Computed values

| Formula | Case | Functional | Remark | Standard reduction potential E° versus the standard hydrogen electrode [V] |
|---|---|---|---|---|
| aqueous half-reaction [Au(C2O4)(OH)(H2O)] + 2 e⁻ ⇌ [Au(C2O4)(OH)]²⁻ + H2O | ligand, in any protonation state: oxalate | r²SCAN-D4/SMD//B3LYP-D4 with 12 explicit outer waters | the method's mean absolute error on like measurements is 0.30 V | 0.65 |
| the aqueous half-reaction [Sn(C2O4)(OH)4]²⁻ + 2 H⁺ + 2 e⁻ ⇌ [Sn(C2O4)(OH)2]²⁻ + 2 H2O | ligand, in any protonation state: oxalate | ωB97M-V/SMD//B3LYP-D4 with 12 explicit outer waters | the method's mean absolute error on like measurements is 0.19 V | -0.06 |
| aqueous half-reaction [Ru(NH3)(H2O)5]³⁺ + e⁻ ⇌ [Ru(NH3)(H2O)5]²⁺ | - | ωB97M-V/SMD//B3LYP-D4 with no outer waters and a literature proton hydration energy | this method missed its lab check; the method's mean absolute error on like measurements is 0.49 V | 0.99 |
| aqueous half-reaction [RuF(OH)(H2O)4]²⁺ + e⁻ ⇌ [RuF(OH)(H2O)4]⁺ | - | PBE0-D3(BJ)/SMD//B3LYP-D4 with 12 explicit outer waters | the method's mean absolute error on like measurements is 0.19 V | 1.00 |